Computed values

[r²SCAN (our DFT code, on a learned potential's structure, coarse mesh)] Mo Σ3(112) grain boundary with C at interstitial site 2 (3-fold supercell): segregation energy per defect = -1.49 eV
[PET-MAD (a learned potential)] a Σ3(111) grain boundary in Mo with S for its tight atom: segregation energy per defect = -2.35 eV, boundary energy = -0.385 J/m², excess volume = 0.886 Å
[PET-OMATPES (a learned potential)] Co Σ5(210) GB with interstitial B (site 1) in a 9× supercell: segregation energy per defect = -2.42 eV, boundary energy = 1.18 J/m², excess volume = 0.300 Å
[PET-MAD (a learned potential)] P-doped Cu Σ19(331) grain boundary (large-volume substitutional site, 2× cell): segregation energy per defect = -0.421 eV, boundary energy = 0.67 J/m², excess volume = 0.725 Å
[PET-MAD (a learned potential)] (11-24) boundary between ruthenium grains with interstitial sulfur impurities in cavities 1 and 3: segregation energy per defect = -1.48 eV, boundary energy = 0.232 J/m², excess volume = 0.981 Å
[r²SCAN (our DFT code, relaxing)] a Σ11(113) grain boundary in Cu with S for its roomy atom: segregation energy per defect = -0.228 eV, boundary energy = 0.0151 J/m², excess volume = 1.67 Å, specific resistance = 1.135 fΩ m²
[r²SCAN (our DFT code, relaxing)] O-doped Ru (10-13) GB (substitutional, loose site): segregation energy per defect = -0.226 eV, excess volume = 0.778 Å, specific resistance = 0.747 fΩ m²
[r²SCAN (our DFT code, relaxing)] a (20-21) grain boundary in Ru with O in hole 1 and C in hole 3 and O for its roomy atom: segregation energy per defect = -1.36 eV, excess volume = 1.13 Å, specific resistance = 1.113 fΩ m²
[PET-OMATPES (a learned potential, grain ang: 16, relaxed ang: 12)] Σ17(410) cobalt grain boundary with fluorine atoms occupying interstices 1 and 3: segregation energy per defect = -2.50 eV, boundary energy = -1.72 J/m², excess volume = 1.03 Å
[LDA (Quantum ESPRESSO, on a learned potential's structure, mesh ang: 48)] Σ11(113) boundary in Cu with one C interstitial (site 1) per 2-fold supercell: segregation energy per defect = -0.922 eV, boundary energy = -0.337 J/m²
[PET-MAD (a learned potential)] a Σ11(113) grain boundary in Cu with C in hole 1 and H in hole 2: segregation energy per defect = 0.0676 eV, boundary energy = 0.549 J/m², excess volume = 0.755 Å
[PET-MAD (a learned potential)] Σ5(310) boundary in iridium with B occupying interstice 1 and C occupying interstice 2: segregation energy per defect = -1.50 eV, boundary energy = -0.512 J/m², excess volume = 0.700 Å
[PET-MAD (a learned potential)] Σ19(116) grain boundary in Mo with its roomy atom taken out, in a 2-fold cell: segregation energy per defect = -0.172 eV, boundary energy = 2.53 J/m², excess volume = 0.449 Å
[PET-MAD (a learned potential)] Σ5(210) boundary in copper with O occupying interstice 1 and C occupying interstice 2: segregation energy per defect = -0.885 eV, boundary energy = -1.01 J/m², excess volume = 1.43 Å
[PET-MAD (a learned potential)] (10-14) GB in Ru (configuration 2) with interstitial C at site 2 and the Ru atom at the expanded site removed: segregation energy per defect = -0.791 eV, boundary energy = 1.98 J/m², excess volume = 0.799 Å
[PET-MAD (a learned potential)] (20-23) ruthenium grain boundary decorated with an interstitial S atom in void 3 and a substitutional C atom on the dilated lattice site: segregation energy per defect = -0.477 eV, boundary energy = 1.02 J/m², excess volume = 0.911 Å